Computed values

compound, system, method, remark, result
(10-10) face of β-Si3N4 bearing 4.5 NH2 and 4.5 NH per 100 Å², "reaction NH2* + aniline → NHPh* + NH3 (surface group's replacement), calculated in a cell of 1.32 square nanometers", r2SCAN+rVV10, -, vacuum-referenced highest occupied level of the unreacted slab -4.84 eV; vacuum-referenced LUMO level of the slab prior to the reaction -0.72 eV; highest occupied level of the slab relative to the vacuum level after the reaction and removal of any gaseous product -4.92 eV; vacuum-aligned lowest empty level of the slab after reaction and purge of any gaseous product -0.91 eV
Cl-terminated Si(100)-(2×1) (one Cl per dimer atom), "etch step (*Si)2(*SiCl)SiCl + Br2(g) → (*Si)2SiBrCl + *SiBrCl (Br2 breaking the Si-Si dimer bond), computational cell spanning 1.18 nm² in the surface plane", r2SCAN+rVV10, "its k-points omit Γ, so the gap may be too wide", vacuum-aligned HOMO level of the starting slab -6.21 eV; E_LUMO − E_vac of the slab before reaction -4.71 eV
a-SiO2 with a surface Si-CH3 concentration of 4.1 × 10¹⁴ cm⁻², "etch step (*O)3Si(CH3) + HF(g) + NH3(g) → (*O)3SiF + CH4(g) + NH3(g) (HF replacing CH3, with NH3 as the proton's relay), four-coordinate Si site, Si-O = 1.62/1.64/1.67 Å and Si-C = 1.85 Å in the initial state, 1.85 Å bond dissociates, 1.45 nm² periodic cell", r2SCAN+rVV10, may include the release of crowding strain; one patch of a glass that a learned potential made; one site of one small amorphous model, "highest occupied energy level of the slab relative to vacuum after the reaction step and removal of any gaseous product -7.53 eV; lowest unoccupied eigenvalue of the reacted slab, referenced to the vacuum level, with no gas-phase products present -1.34 eV; outward surface dipole change per cell from before to after the step, with any gas-phase product removed -0.19 e Å"
"clean Si(001)-2×1, with its top layer of P", "neutral Sn atom on Si's site, calculated in a cell of 2.36 square nanometers", r2SCAN+rVV10, "its k-points omit Γ, so the gap may be too wide", "highest occupied level of the slab (with Sn in the fourth atomic layer (between the dimer rows), relative to vacuum) -5.82 eV; lowest unoccupied level of the slab (with Sn in the fourth atomic layer (between the dimer rows), relative to vacuum) -4.64 eV; highest occupied level of the slab (with Sn in the fourth atomic layer (under a dimer row), relative to vacuum) -5.83 eV; lowest unoccupied level of the slab (with Sn in the fourth atomic layer (under a dimer row), relative to vacuum) -4.63 eV"
"amorphous MoO3 with an OH density of 4.1 nm⁻², as a model of native Mo oxide", "inhibitor layer of ethanol (bound by EtOH + OH* → C2H5O* + H2O), inhibitor coverage 0.7 nm⁻² (molecules), 1.46 nm² cell", r2SCAN+rVV10, one patch of a glass that a learned potential made, highest occupied level of the slab relative to vacuum -8.05 eV; conduction band minimum of the slab relative to vacuum -5.77 eV
amorphous Al2O3 with a surface F coverage of 7.2 nm⁻², "etch step *AlF2 + *O + HF(g) + H2O(g) → *AlF2-F + *O-H + H2O(g) (HF splitting its H-F bond over AlF2 and O, with H2O as the proton's relay), initial coordination shell of the Al atom at the site: 2 F at 1.65 and 1.72 Å, 2 O at 1.79 and 1.82 Å, supercell area 1.11 nm²", r2SCAN+rVV10, "one patch of a glass that a learned potential made; one site of one small amorphous model; the surface is metastable, as it has a lower form", vacuum-aligned HOMO level of the starting slab -8.38 eV; E_LUMO − E_vac of the slab before reaction -3.91 eV
"(101) surface of anatase TiO2, initially clean, following adsorption of 1.7 HF nm⁻²", simulation cell with a 1.16 nm² cross-section parallel to the surface, HSE06//r2SCAN+rVV10, -, valence band maximum of the slab relative to vacuum -8.57 eV; conduction band minimum of the slab relative to vacuum -4.68 eV
"hydroxylated monoclinic HfO2(-111), with 2.3 terminal OH and 2.3 bridging OH per nm²", "reaction O-H* + AlMe2(OiPr) → O-AlMe(OiPr)* + CH4 (first ligand exchange), calculated in a cell of 1.31 square nanometers", r2SCAN+rVV10, -, "vacuum-referenced highest occupied level of the unreacted slab -7.02 eV; vacuum-referenced LUMO level of the slab prior to the reaction -2.18 eV; Δμ_⊥ per cell (TS minus unreacted surface, positive toward vacuum) 0.13 e Å"
wurtzite CoO(0001) with 5.7 bridging OH per nm² (a model of cobalt's native oxide), "inhibitor layer of butylphosphonic acid (bound by BuPO3H2 → PC4H10O3* + H*), 1.40 nm² cell, 0.7 molecules per nm²", r2SCAN+rVV10, some protons have moved, highest occupied level of the slab relative to vacuum -3.97 eV; conduction band minimum of the slab relative to vacuum -3.09 eV
"germanium (100) surface, initially bare with p(2×2) buckled dimers, with 9.4 × 10¹⁴ F atoms/cm² adsorbed", simulation cell with a 1.28 nm² cross-section parallel to the surface, r2SCAN+rVV10, "a rebuilt layer, which a real surface needn't reach; this method missed its lab check on level shifts", valence band maximum of the slab relative to vacuum -7.32 eV; conduction band minimum of the slab relative to vacuum -6.04 eV
initially clean diamond(100)-(2×1) with symmetric dimers after adsorption of 7.9 O atoms per nm², simulation cell with a 1.01 nm² cross-section parallel to the surface, HSE06//r2SCAN+rVV10, "a rebuilt layer, which a real surface needn't reach; r2SCAN+rVV10 missed its lab check on level shifts; r2SCAN+rVV10's magnetism here may be an artefact", valence band maximum of the slab relative to vacuum -8.12 eV; conduction band minimum of the slab relative to vacuum -4.68 eV
initially clean monoclinic ZrO2(-111) with 1.5 HF per nm² adsorbed, simulation cell with a 1.33 nm² cross-section parallel to the surface, HSE06//r2SCAN+rVV10, -, valence band maximum of the slab relative to vacuum -7.32 eV; conduction band minimum of the slab relative to vacuum -2.13 eV